Computed values

crystal  system  method  remark  result
α-quartz SiO2  tin-carbon pair (SnSi–CSi), net charge 0 e  r2SCAN  such values missed their lab check  O 1s binding energy shift relative to defect-free bulk in the initial-state approximation (single atom 4.1 Å from the defect centre) 0.12 eV; Si 2p binding energy shift relative to defect-free bulk in the initial-state approximation (single atom 4.6 Å from the defect centre) -0.10 eV
GeF4⁻ formation by DEA to GeF4(py) with loss of pyridine in the gas phase  py: pyridine  r²SCAN-D4//ωB97X-D3(BJ)  not checked against measurements  thermochemical threshold at 0 K -0.68 eV
wurtzite-type GaN with zinc substituted on 16.7% and hafnium on 16.7% of the cation sites  (0001)-oriented film at 0% biaxial strain, single Ga32Zn8Hf8N48 special quasirandom structure  r²SCAN+rVV10  -  mass density ρ 7.006 g/cm³; ω_eff,⊥ of the polar phonons (⊥ c) 520 1/cm; effective frequency of polar phonons polarised along c 449 1/cm
polar orthorhombic (Pca21) HfO2 with Ti on 12.5% of the cation sites  (001) film at -2% biaxial strain, one quasi-random Hf28Ti4O64 cell  HSE06 on r²SCAN+rVV10 geometries  not checked against measurements  computed E_g (counting any defect levels) 4.62 eV